First-principles data

DFT-r2SCAN run on rhombohedral F6HgRh [R-3], Sb at the Hg position, 1-in-4 replacement finished: length of lattice vector a = 5.145 Å, c = 14.73 Å, average nearest-neighbor distance at the 6-coordinate dopant site = 2.193 Å, atomic volume change ΔΩ/Ω0 = 0.598 %
vdW-DF2 run on MgLa2Rh3Ge4 [P-4m2], K substituting for La, 1 in 8 (remark: doubtful: it includes the strain energy of another functional's geometry) finished: substitutional energy = 2.05 eV